First-principles data

Hf3Zr3O10Se2 (P2_1/c) was studied in r2SCAN+rVV10, where its shear modulus equals 92 GPa and its Young's modulus equals 233 GPa. Within r2SCAN+U, tungsten trioxide (P2_1/c) is found to have a bulk modulus of 104 GPa. Within r2SCAN+U+rVV10, Ba4Fe6O12Te (I-43m) is found to have a net moment of 0.00 μB per atom. Cd2Hf5N4 (P6_3/mmc) was studied in r²SCAN, where its energy of formation equals -1.40 eV per atom. Within r²SCAN, Mo3Te3S (R-3) is found to have a net moment of 0.00 μB per atom. Fe2CoAs (F-43m) was studied in r²SCAN, where its shear modulus equals 76 GPa and its Young's modulus equals 201 GPa. Within r2SCAN+rVV10, Hg2Mo3I5Br3 (P-1) is found to have a net moment of 0.00 μB per atom. Within r²SCAN, Mn2Fe2BAs2 (I4/m) is found to have an energy of formation of -0.22 eV per atom. the lithium dimolybdate (1 0 0) surface (Cmc2_1) was studied in r2SCAN+rVV10, where its semilocal ionisation energy equals 8.83 eV and its semilocal electron affinity equals 6.97 eV. Sm2ZnNiO6 (P2_1/c) was studied in the study of doping limits (r2SCAN, against HSE06's band edges), where its p-type doping limit above the valence-band top equals 1.12 eV, its n-type doping limit below the conduction-band bottom equals 0.10 eV and its lower doping limit equals 0.10 eV. Within GGA-PBEsol, the CaRh3Zn2 (11-21) surface (P6/mmm) is found to have a work function of 4.35 eV. Within r²SCAN, Cd4Nb2O9 (P-3c1) is found to have a bulk modulus of 149 GPa.